crystal; space group; system; method; remark; result; lab value
Al2NP; P-6m2, no. 187; -; hybrid DFT (HSE06); -; theoretical band gap 1.18 eV; -
Ba3BPO7; P63mc, no. 186; -; DFT (PBE); -; hole effective mass (harmonic mean over directions) 1.861 m₀; -
PdCoOS; R3m, no. 160; +2% biaxial strain in the (11-20) plane; WC; -; mean atomic volume 12.8 Å³ per atom; -
PbSnI6; R3, no. 146; -; PBE+D3(BJ); -; "a-axis length 7.557 Å; length of lattice vector c 19.78 Å; mass per unit volume 5.537 g/cm3; mean nearest-neighbour distance 2.949 Å"; -
YAlO3; R-3c, no. 167; +2% biaxial strain in the (0001) plane, other dimensions held; PET-MAD-S 1.6 (machine-learned potential); -; "elastic strain energy 13.31 meV/atom; half-trace of the in-plane stress tensor (compression negative) 10.07 GPa"; -
VFeC; P3m1, no. 156; -; DFT (PBEsol); -; magnetic moment 0.28 μ_B/atom; -
WTiO4; Cmmm, no. 65; -3% biaxial strain in the (100) plane; DFT (PBE); -; mean atomic volume 10.6 Å³ per atom; -
SrPbHf2O6; P4/mmm, no. 123; -; MACE-MPA-0 (machine-learned potential); -; formation energy -3.12 eV/atom; -
Ti2ReMoS8; P3m1, no. 156; -; PBE+D3(BJ); doubtful; spin polarization near the Fermi level 12.49 %; -
NbMoS4; P-6m2; -1% uniaxial strain along [1-100]; DFT (PBEsol); -; theoretical band gap 0.00 eV; -
W2MoGe2Si4; Cm; -; MACE-MPA-0 (machine-learned potential); -; bulk modulus B 240 GPa; -
RuBiO3; Pm-3m, no. 221; -; hybrid DFT (HSE06); -; theoretical band gap 0.00 eV; -
RuCoCu4Al6; P2/m, no. 10; at 6 GPa; MACE-MPA-0 (machine-learned potential); -; mean atomic volume 13.2 Å³ per atom; -
face-centered cubic Pt; -; -; GFN1-xTB (tight binding); -; "c11 198.6 GPa; c12 187.5 GPa; c44 -14.83 GPa"; C11 347 GPa (cubic, single crystal, 298 K), C12 251 GPa (cubic, single crystal, 298 K), C44 76.5 GPa (fcc)
MgZnO2; P3m1; at 5 GPa; DFT (PBE); -; ΔV/V -3.710 %; -
zinc-blende GaAs; F-43m; -3% biaxial strain in the (001) plane; DFT (PBEsol); -; "mass per unit volume 5.484 g/cm3; mean nearest-neighbour distance 2.425 Å; distance from arsenic to the closest atom in its first coordination shell 2.425 Å; longest center-to-vertex distance in the As coordination polyhedron 2.425 Å; ε⊥ (normal to the (001) plane) 2.658 %"; unstrained GaAs (zincblende, F-43m): density 5.3 g/cm³ (300 K)